crystal & space group & functional & formation energy per atom [eV per atom] & measured \\
\hline
In3GaAs4 & P-43m & r2SCAN+rVV10 & -0.09 & - \\
Ba2ScAs2 & Ibam & DFT (r2SCAN) & -1.31 & - \\
Nd4Mg3Co2 & P2/m & DFT (r2SCAN) & -0.06 & - \\
Pb4ZrTi3O12 & I4mm & hybrid DFT (HSE06) & -2.41 & - \\
Ce2Fe12P7 & P-6 & DFT (r2SCAN) & -0.54 & - \\
MgCd2Te3 & Cc & r2SCAN+rVV10 & -0.69 & - \\
Zr3In & Pm-3m & DFT (r2SCAN) & -0.30 & - \\
PtTh3Te2 & C2/m & r2SCAN+rVV10 & -1.30 & - \\
BaLu2O4 & Pnma & DFT (r2SCAN) & -3.56 & - \\
Na3CoO3 & P-1 & DFT (r2SCAN) & -1.50 & - \\
La6BO6N3 & Cmc2_1 & DFT (r2SCAN) & -2.91 & - \\
Gd2MoO6 & P2_12_12_1 & DFT (r2SCAN) & -3.11 & - \\
NaCl-type SnAs & - & DFT (r2SCAN) & -0.05 & - \\
ScCoSi & Pnma & DFT (r2SCAN) & -0.79 & - \\
Sr2PBr & R-3m & r2SCAN+rVV10 & -1.83 & - \\
Zn3BeTe4 & I-42m & DFT (r2SCAN) & -0.54 & - \\
Ca3N & P-3m1 & DFT (PBEsol) & -0.60 & - \\
FeCo4Ni8 & I4/m & DFT (r2SCAN) & -0.03 & - \\
Ta4NbC4 & I4/m & DFT (r2SCAN) & -0.70 & - \\
irarsite (IrAsS) & P2_13 & DFT (r2SCAN) & -0.70 & - \\
cubic perovskite BaSnO3 & - & DFT (r2SCAN) & -2.46 & - \\
LiInGe2Se6 & Cc & HSEsol & -0.58 & - \\
Tb(SH)S & P2_1/m & DFT (r2SCAN) & -1.57 & - \\
CaTiTeO6 & P312 & DFT (r2SCAN) & -2.44 & - \\
Ca2LaRuO6 & Pc & DFT (r2SCAN) & -2.73 & - \\
orthorhombic CaSnO3 & - & r2SCAN+rVV10 & -2.58 & - \\
SrCaTi2Ge2O10 & P2_1 & DFT (r2SCAN) & -2.86 & - \\
brownmillerite-type Ca2Cr2O5 & - & r2SCAN+U & -2.68 & - \\
Ti7Al6 & R-3m & DFT (r2SCAN) & -0.35 & - \\
orthorhombic CaMoO3 & - & r2SCAN+U & -2.64 & formation enthalpy -296 kcal/mol (298 K) \\
Zn2SiO4 phase III & - & r2SCAN+rVV10 & -2.27 & Zn2SiO4 (R-3): formation enthalpy -1643.1 kJ/mol (298 K) \\
L12 NbRu3 & Pm-3m & DFT (PBEsol) & -0.12 & - \\